DFT results

Rh2CdHg3 intermetallic in Cmmm by PET-OMat-S (machine-learned potential) -> lowest q = 0 optical phonon frequency ν_opt (minus sign if imaginary) 54.75 cm-1
Cu2Al2S3O in Pm by DFT (r2SCAN) -> formation energy from the elements -1.09 eV per atom
Na2Li2SSe in P4mm by r2SCAN+rVV10 (remark: doubtful) -> mh* (harmonic average over directions) 0.733 mₑ
KIF2 in P63/mmc, (10-10) in-plane biaxial strain of +3% by HLE17 -> calculated smallest valence-to-conduction band gap at the same k-point 2.493 eV
CuAl3As2Te2 in P-4m2 by HISS -> calculated bandgap 1.86 eV
NbNi4 intermetallic in I4/m by DFT (r2SCAN) -> density 9.260 g/cm³, mean nearest-neighbor separation 2.497 Å, cell parameter a 5.751 Å, unit-cell parameter c 3.554 Å, average Nb-site bond length (12 nearest neighbors) 2.568 Å
Ni2GaSb in P-6m2 by DFT (PBEsol) -> bulk modulus 137 GPa
Ga5P2As2Sb in Imm2, on the lattice of Al5P2As2Sb by DFT (PBEsol) -> calculated smallest valence-to-conduction band gap at the same k-point 0.345 eV